DFT results

ωB97X-D3(BJ) gives gaseous AgF2 (name: silver difluoride) an ω_1 (harmonic, 4 modes in ascending order) of 165 cm-1, an ω_2 (harmonic, 4 modes in ascending order) of 168 cm-1, an ω_3 (harmonic, 4 modes in ascending order) of 551 cm-1 and an ω_4 (harmonic, 4 modes in ascending order) of 634 cm-1.
HSE06 at r²SCAN's lattice gives Al on Hf's site next to interstitial H in monoclinic HfO2 (P21/c) (charge -2, C1 symmetry, local vibrational mode: the highest of 3) a ν_harm of 1406 cm-1.
PBEsol at r²SCAN's lattice predicts that an Al–Si defect pair (AlSi–SiN) in beta-Si₃N₄ (charge +2, C1 symmetry, local vibrational mode: the highest of 3, mostly of atoms other than the defect's Al, in a phonon gap) (remark: its lab check passed, but had no case like this) has a ν_harm of 803 cm-1.
DFT-r2SCAN gives a Cl–H defect pair (Cl_C–Hᵢ) in 4H-SiC (4H polytype, charge +2, Cs symmetry, local vibrational mode: the highest of 3, mainly a stretch of Si-H) (remark: the structure may be metastable in r2SCAN) a ν_harm of 2313 cm-1 and a harmonic LVM frequency ω after D-for-H substitution at the defect of 1655 cm-1.
r²SCAN+rVV10 gives the band of the antisymmetric deformation of CH3 bonded to Si (4 modes per cell) at the reacting site after the step O-H* + SiMe3Cl → O-SiMe2Cl* + CH4 on Q³ α-cristobalite SiO₂(101) surface (4.9 SiOH nm⁻²) (supercell cross-section 1.6 nm²) (remark: such values missed their lab check in r2SCAN+rVV10; the product may have lower forms) a harmonic vibrational frequency (intensity-weighted average) of 1439 cm-1 and a harmonic band position after H → D exchange of 1039 cm-1.
r²SCAN+rVV10 gives a gain peak (mostly the antisymmetric C-H stretch of CH2 bonded to C and Si) in the infrared difference spectrum (after less before, reacting groups only, field normal to the surface, 20 cm-1 line width) of the step Si-H* + Si(nPr)Cl3 → Si-Si(nPr)Cl2* + HCl on hydrogen-terminated silicon (100)-(2×1) with one hydrogen atom at each end of every dimer (supercell cross-section 1.2 nm²) (remark: the product may have lower forms) a ν̃_harm of 3046 cm-1.
RPBE at r²SCAN's lattice gives a substitutional Al impurity at the La site (AlLa) in A-La₂O₃ (charge 0, C3 but nearly C3v symmetry, local vibrational mode: the 3rd highest of 3, mainly a stretch of O-Al) (remark: its lab check passed, but had no case like this) a ν_harm of 587 cm-1.
rev-vdW-DF2 predicts that the band of the skeletal bend at Hf bonded to three N and O (mixed with the motion of the slab's own bonds; Hf-O stretch of O bonded to Ge and Hf; one mode per cell) at the reacting site after the step O-H* + Hf(NEtMe)4 → O-Hf(NEtMe)3* + HNEtMe on Ge(100)-(2×1):H,OH (one of each per dimer, OH at the same end of every dimer in a row) (supercell cross-section 1.3 nm²) (remark: the product may have lower forms) has a ν̃_harm of 312 cm-1.
DFT-PBEsol predicts that the band of the Al-O stretch of OH bonded to two Al (mixed with the bend of OH bonded to two Al; motion of the slab's own bonds; the higher in wavenumber of 2 such; one mode per cell) at the reacting site after the step O-H* + MoOCl4 → O-MoOCl3* + HCl on hydroxyl-covered (0001) face of alpha-Al₂O₃ with 15.3 bridged OH groups/nm² (supercell cross-section 1.4 nm²) (remark: such values missed their lab check in r2SCAN+rVV10; the product may have lower forms; less sure, as it couples to atoms that were held) has a ν̃_harm of 712 cm-1.